Simulation summary

Calculations on SnAgNaMgS4 (No. 82) (uniaxial strain ε = +1.6% along [001]) with DFT-r2SCAN yield a volume per atom of 25.0 Å³/atom.
With DFT-HSE06, we obtain for Zn5MgSe6 (No. 8) a volume per atom of 23.7 Å³/atom.
With GFN1-xTB (tight binding), we obtain for In3BP4 (No. 25) a volume per atom of 22.4 Å³/atom.
Calculations on CrVTa10 (No. 12) with vdW-DF3-opt1 yield a volume per atom of 16.8 Å³/atom.
With r2SCAN+SOC, we obtain for Cu2GeS3 (No. 44) (uniaxial strain ε = -2.25% along [010]) a volume per atom of 18.1 Å³/atom.
With DFT-PBEsol, we obtain for Y3MgO (No. 221) a volume per atom of 21.8 Å³/atom.
Calculations on Mo3TaSe7Te (No. 156) (at a pressure of 4.5 GPa) with r2SCAN+rVV10 yield a volume per atom of 20.0 Å³/atom.
Calculations on TaNbCuAl3 (R3m) (+2% uniaxial strain along [1-100]) with PET-MAD-S 1.6 (machine-learned potential) yield a volume per atom of 15.1 Å³/atom.
With mBEEF, we obtain for AlNiCo2 (No. 123) a volume per atom of 11.2 Å³/atom.
With r2SCAN+D3(BJ), we obtain for VRb2F4 (No. 139) (under biaxial strain of +0.5% in the (001) plane) a volume per atom of 17.0 Å³/atom.
With mBEEF, we obtain for Li2K2SeTe (No. 99) (uniaxial strain ε = +1.2% along [110]) a volume per atom of 27.2 Å³/atom.
Calculations on RhMnTiGe (No. 216) with MACE-MPA-0 (machine-learned potential) yield a volume per atom of 13.7 Å³/atom.
With DFT-HSE06, we obtain for Zr4Ag4Al3Ga (Imm2) a volume per atom of 18.6 Å³/atom.
With DFT-r2SCAN, we obtain for Zn2Cu2CaBa (No. 164) a volume per atom of 23.1 Å³/atom.
Calculations on Ag3IrSc4 (No. 123) with PET-OMat-S (machine-learned potential) yield a volume per atom of 19.4 Å³/atom.
Calculations on cubic K2CsSb (under biaxial strain of -2% in the (001) plane) with PET-OMat-S+D3(BJ) (machine-learned potential) yield a volume per atom of 38.5 Å³/atom.